Task: estimate the r²SCAN + spin-orbit coupling result for Ba4OS3 (Pmm2).
Answer: spin-splitting energy ΔE (VB) 0.00 meV and CB spin splitting 0.00 meV

Task: estimate the r²SCAN + spin-orbit coupling result for GaSbI (C2/m).
Answer: spin-splitting energy ΔE (VB) 0.00 meV, coefficient α of the SOC-induced valence-band spin splitting 0.00 eV Å, CB spin splitting 0.00 meV and k-linear conduction-band spin-splitting coefficient 0.00 eV Å

Q: What does r²SCAN + spin-orbit coupling give for copper indium zirconium selenide (CuInZrSe3) (P2_1/m)?
A: The spin-splitting energy ΔE (VB) is 0.00 meV, the coefficient α of the SOC-induced valence-band spin splitting is 0.00 eV Å, the CB spin splitting is 0.00 meV and the k-linear conduction-band spin-splitting coefficient is 0.00 eV Å.

Task: estimate the r²SCAN + spin-orbit coupling result for calcium yttrium uranium nitride (Ca3Y2UN6) (C2/m).
Answer: spin-splitting energy ΔE (VB) 0.00 meV, coefficient α of the SOC-induced valence-band spin splitting 0.00 eV Å, CB spin splitting 0.00 meV and k-linear conduction-band spin-splitting coefficient 0.00 eV Å

Task: estimate the r²SCAN + spin-orbit coupling result for NaPbF5 (C2/c).
Answer: spin-splitting energy ΔE (VB) 0.00 meV, coefficient α of the SOC-induced valence-band spin splitting 0.00 eV Å, CB spin splitting 0.00 meV and k-linear conduction-band spin-splitting coefficient 0.00 eV Å

Q: What does r²SCAN + spin-orbit coupling give for C10H10ClNO3 (P-1)?
A: The spin-splitting energy ΔE (VB) is 0.00 meV, the coefficient α of the SOC-induced valence-band spin splitting is 0.00 eV Å, the CB spin splitting is 0.00 meV and the k-linear conduction-band spin-splitting coefficient is 0.00 eV Å.

Q: What does r²SCAN + spin-orbit coupling give for lithium silver copper oxide (LiAgCu2O2) (Ibam)?
A: The spin-splitting energy ΔE (VB) is 0.00 meV, the coefficient α of the SOC-induced valence-band spin splitting is 0.00 eV Å, the CB spin splitting is 0.00 meV and the k-linear conduction-band spin-splitting coefficient is 0.00 eV Å.

Task: estimate the r²SCAN + spin-orbit coupling result for Rb2POF5 (I4mm).
Answer: spin-splitting energy ΔE (VB) 0.00 meV and CB spin splitting 0.00 meV

Q: What does r²SCAN + spin-orbit coupling give for NaAlUO5 (C2/c)?
A: The spin-splitting energy ΔE (VB) is 0.00 meV, the coefficient α of the SOC-induced valence-band spin splitting is 0.00 eV Å, the CB spin splitting is 0.00 meV and the k-linear conduction-band spin-splitting coefficient is 0.00 eV Å.

Task: estimate the r²SCAN + spin-orbit coupling result for Rb2ThI4Br2 (C2/m).
Answer: spin-splitting energy ΔE (VB) 0.00 meV, coefficient α of the SOC-induced valence-band spin splitting 0.00 eV Å, CB spin splitting 0.00 meV and k-linear conduction-band spin-splitting coefficient 0.00 eV Å

Q: What does r²SCAN + spin-orbit coupling give for C12H15BrN2O2 (P2_1/m)?
A: The spin-splitting energy ΔE (VB) is 0.00 meV, the coefficient α of the SOC-induced valence-band spin splitting is 0.00 eV Å, the CB spin splitting is 0.00 meV and the k-linear conduction-band spin-splitting coefficient is 0.00 eV Å.

Q: What does r²SCAN + spin-orbit coupling give for RbK(BF4)2 (R-3m)?
A: The spin-splitting energy ΔE (VB) is 0.00 meV, the coefficient α of the SOC-induced valence-band spin splitting is 0.00 eV Å, the CB spin splitting is 0.00 meV and the k-linear conduction-band spin-splitting coefficient is 0.00 eV Å.

Task: estimate the r²SCAN + spin-orbit coupling result for C30H38N6O4 (P-1).
Answer: spin-splitting energy ΔE (VB) 0.00 meV, coefficient α of the SOC-induced valence-band spin splitting 0.00 eV Å, CB spin splitting 0.00 meV and k-linear conduction-band spin-splitting coefficient 0.00 eV Å

Q: What does r²SCAN + spin-orbit coupling give for Cs3Ca2Br3Cl4 (Immm)?
A: The spin-splitting energy ΔE (VB) is 0.00 meV, the coefficient α of the SOC-induced valence-band spin splitting is 0.00 eV Å, the CB spin splitting is 0.00 meV and the k-linear conduction-band spin-splitting coefficient is 0.00 eV Å.

Task: estimate the r²SCAN + spin-orbit coupling result for sodium copper hydride (Na2CuH3) (Cmce).
Answer: spin-splitting energy ΔE (VB) 0.00 meV, coefficient α of the SOC-induced valence-band spin splitting 0.00 eV Å, CB spin splitting 0.00 meV and k-linear conduction-band spin-splitting coefficient 0.00 eV Å

Q: What does r²SCAN + spin-orbit coupling give for Ca2SnS3 (Immm)?
A: The spin-splitting energy ΔE (VB) is 0.00 meV, the coefficient α of the SOC-induced valence-band spin splitting is 0.00 eV Å, the CB spin splitting is 0.00 meV and the k-linear conduction-band spin-splitting coefficient is 0.00 eV Å.

Task: estimate the r²SCAN + spin-orbit coupling result for AgIn(SeO4)2 (R-3).
Answer: spin-splitting energy ΔE (VB) 0.00 meV, coefficient α of the SOC-induced valence-band spin splitting 0.00 eV Å, CB spin splitting 0.00 meV and k-linear conduction-band spin-splitting coefficient 0.00 eV Å

Task: estimate the r²SCAN + spin-orbit coupling result for NbC2H6SeCl5 (Cmc2_1).
Answer: spin-splitting energy ΔE (VB) 3 meV, coefficient α of the SOC-induced valence-band spin splitting 0.07 eV Å and CB spin splitting 7 meV

Q: What does r²SCAN + spin-orbit coupling give for SrAl4Sb2O12 (I4/m)?
A: The spin-splitting energy ΔE (VB) is 0.00 meV, the coefficient α of the SOC-induced valence-band spin splitting is 0.00 eV Å, the CB spin splitting is 0.00 meV and the k-linear conduction-band spin-splitting coefficient is 0.00 eV Å.

Q: What does r²SCAN + spin-orbit coupling give for Ba3Ge6O9N4 (P3)?
A: The spin-splitting energy ΔE (VB) is 3 meV and the CB spin splitting is 0.00 meV.

Q: What does r²SCAN + spin-orbit coupling give for hafnium palladium bismuth antimonide (Hf3Pd4Bi2Sb2) (I-42m)?
A: The spin-splitting energy ΔE (VB) is 31 meV, the coefficient α of the SOC-induced valence-band spin splitting is 0.53 eV Å, the CB spin splitting is 0.00 meV and the k-linear conduction-band spin-splitting coefficient is 0.24 eV Å.

Task: estimate the r²SCAN + spin-orbit coupling result for rubidium silver fluoride (RbAg2F3) (Pmmn).
Answer: spin-splitting energy ΔE (VB) 0.00 meV, coefficient α of the SOC-induced valence-band spin splitting 0.00 eV Å, CB spin splitting 0.00 meV and k-linear conduction-band spin-splitting coefficient 0.00 eV Å

Task: estimate the r²SCAN + spin-orbit coupling result for O1-nickel dioxide (P-3m1).
Answer: spin-splitting energy ΔE (VB) 0.00 meV, coefficient α of the SOC-induced valence-band spin splitting 0.00 eV Å, CB spin splitting 0.00 meV and k-linear conduction-band spin-splitting coefficient 0.00 eV Å

Q: What does r²SCAN + spin-orbit coupling give for BiInS (Pnma)?
A: The spin-splitting energy ΔE (VB) is 0.00 meV, the coefficient α of the SOC-induced valence-band spin splitting is 0.00 eV Å, the CB spin splitting is 0.00 meV and the k-linear conduction-band spin-splitting coefficient is 0.00 eV Å.